Calculated properties

When BaCu₂Ge [C2/m] is calculated with HSE06, the electronic DOS in a window of about ±0.4 eV centered on the Fermi energy is 0.303 states/eV per atom. When Ag3Cu2NiSn2 [P-4m2] is calculated with LDA, the electronic DOS in a window of about ±0.4 eV centered on the Fermi energy is 0.351 states/eV per atom. When SnGeSi₇C₃ [Cm] is calculated with LDA, the electronic DOS in a window of about ±0.4 eV centered on the Fermi energy is 0.181 states/eV per atom. When a neutral Se-on-Hf antisite in HfPtSe₂Te₂ [P3̄m1] (simulation box of 24 atoms) is calculated with HSE12 (remark: doubtful), the electronic DOS in a window of about ±0.4 eV centered on the Fermi energy is 0.083 states/eV per atom. We ran vdW-DF-cx on Ga on the Zn site (site 1 of 4) in IrCoZn₆ [Pmm2] (1/24 substitution) and found that its electronic DOS in a window of about ±0.4 eV centered on the Fermi energy is 0.433 states/eV per atom. We ran HSE06 on AlB2-type MgB₂ and found that its electronic DOS in a window of about ±0.4 eV centered on the Fermi energy is 0.191 states/eV per atom. We ran GGA-PBEsol on Sr₃Mg₂Au₄Ga₂ [P3̄m1] and found that its electronic DOS in a window of about ±0.4 eV centered on the Fermi energy is 0.523 states/eV per atom. We ran r2SCAN+D3(BJ) on Pd₄Cu₅ [Immm] and found that its electronic DOS in a window of about ±0.4 eV centered on the Fermi energy is 0.531 states/eV per atom. When Sn on the Ge site in CaGe₂P₂ [R3̄m] (1/14 substitution) is calculated with r²SCAN, the electronic DOS in a window of about ±0.4 eV centered on the Fermi energy is 0.100 states/eV per atom. We ran GGA-PBEsol on a neutral vacant O site (next to 1 Cu and 3 In) in CuIn₄AlO₈ [F4̄3m] (simulation box of 28 atoms) and found that its electronic DOS in a window of about ±0.4 eV centered on the Fermi energy is 0.282 states/eV per atom, its total spin magnetic moment of the cell is 0.000 Bohr magnetons and its highest spin magnetic moment among all atomic sites is 0.000 Bohr magnetons. We ran r²SCAN on a neutral vacant Mg site (next to 2 Ga and 10 Mg) in Mg₁₄GaSn [P6̄m2] (simulation box of 32 atoms) and found that its electronic DOS in a window of about ±0.4 eV centered on the Fermi energy is 0.391 states/eV per atom. When Si₃C₂Ge [P1] is calculated with r²SCAN, the electronic DOS in a window of about ±0.4 eV centered on the Fermi energy is 0.110 states/eV per atom. We ran r²SCAN on Ni on the Ag site in α′-Ag₃In [Pm3̄m] (8.33% Ni doping) and found that its electronic DOS in a window of about ±0.4 eV centered on the Fermi energy is 0.333 states/eV per atom. We ran optB88-vdW on Zn on the Al site in Hf₂AlGe₄ [P4̄m2] (25% Zn doping) and found that its electronic DOS in a window of about ±0.4 eV centered on the Fermi energy is 0.305 states/eV per atom. When Sb on the Ta site in TaSnS₄ [P2₁/m] (1/4 substitution) is calculated with HSE06+D3(BJ), the electronic DOS in a window of about ±0.4 eV centered on the Fermi energy is 0.129 states/eV per atom. We ran GGA-PBEsol on Fe6Co6NiPt [Amm2] and found that its electronic DOS in a window of about ±0.4 eV centered on the Fermi energy is 1.153 states/eV per atom, its spin polarisation near the Fermi level is -26.62 % and its highest spin magnetic moment among all atomic sites is 2.606 Bohr magnetons. We ran LDA (VWN) on Ga on the Hf site in rock-salt HfN (1/16 substitution) and found that its electronic DOS in a window of about ±0.4 eV centered on the Fermi energy is 0.303 states/eV per atom. When Cl on the S site in Pt₂AgS₄ [I4₁/amd] (1/16 substitution) is calculated with r2SCAN+rVV10+SOC, the electronic DOS in a window of about ±0.4 eV centered on the Fermi energy is 0.278 states/eV per atom. When Pt2Si3 [P63/mmc] is calculated with HSEsol, the electronic DOS in a window of about ±0.4 eV centered on the Fermi energy is 0.206 states/eV per atom. We ran HSE06 on Pb substituting for Pt in Pt2Sn3 [P63/mmc] (6.25% Pb) and found that its electronic DOS in a window of about ±0.4 eV centered on the Fermi energy is 0.272 states/eV per atom. We ran vdW-DF-C09 on a neutral Cu-on-S antisite in CaCu₃S₃ [R3̄] (simulation box of 28 atoms) and found that its electronic DOS in a window of about ±0.4 eV centered on the Fermi energy is 0.575 states/eV per atom. We ran r²SCAN on Ti on the vanadium site (site 1 of 2) in TaV₃Mo₄ [Pmmm] (1/12 substitution) and found that its electronic DOS in a window of about ±0.4 eV centered on the Fermi energy is 0.869 states/eV per atom. When In substituting for Zn (site 3 of 3) in Zn7Al [P-6m2] (1 in 21) is calculated with mTASK, the electronic DOS in a window of about ±0.4 eV centered on the Fermi energy is 0.216 states/eV per atom. When a neutral Ga-on-Te antisite (site 1 of 6) in In₆GaTe₆Se [Cm] (simulation box of 42 atoms) is calculated with HSE06, the electronic DOS in a window of about ±0.4 eV centered on the Fermi energy is 0.304 states/eV per atom. When Cd on the Rh site (site 1 of 2) in NbRh [Pmma] (1/12 substitution) is calculated with r2SCAN+rVV10, the electronic DOS in a window of about ±0.4 eV centered on the Fermi energy is 0.817 states/eV per atom. We ran MN15-L on Sc substituting for Al in C11b Cr2Al [I4/mmm] (1 in 9) and found that its electronic DOS in a window of about ±0.4 eV centered on the Fermi energy is 0.713 states/eV per atom. We ran r²SCAN on Mg₁₄MnBi [P6̄m2] and found that its electronic DOS in a window of about ±0.4 eV centered on the Fermi energy is 0.438 states/eV per atom, its spin polarisation near the Fermi level is -12.22 % and its highest spin magnetic moment among all atomic sites is 4.372 Bohr magnetons. We ran r²SCAN on Mo on the Fe site in awaruite (Ni₃Fe) (1/8 substitution) and found that its electronic DOS in a window of about ±0.4 eV centered on the Fermi energy is 0.669 states/eV per atom, its spin polarisation near the Fermi level is -46.04 %, its total spin magnetic moment of the cell is 37.31 Bohr magnetons and its highest spin magnetic moment among all atomic sites is 3.281 Bohr magnetons. When MgCuO₂ [Cmme] is calculated with LDA, the electronic DOS in a window of about ±0.4 eV centered on the Fermi energy is 0.275 states/eV per atom. When Zn on the Cu site (site 1 of 3) in Sc₂Cu₄Ga₃Al [P4̄m2] (1/16 substitution) is calculated with GGA-PBEsol, the electronic DOS in a window of about ±0.4 eV centered on the Fermi energy is 0.510 states/eV per atom. When Zr₂AuAl₂ [C2/m] is calculated with mBEEF, the electronic DOS in a window of about ±0.4 eV centered on the Fermi energy is 0.593 states/eV per atom. When a neutral Co interstitial in Sc3CoIn2 [P4/mmm] (24-atom cell) is calculated with HSE06, the electronic DOS in a window of about ±0.4 eV centered on the Fermi energy is 0.297 states/eV per atom, the spin polarisation near the Fermi level is 14.91 %, the total spin magnetic moment of the cell is 4.057 Bohr magnetons and the highest spin magnetic moment among all atomic sites is 1.783 Bohr magnetons.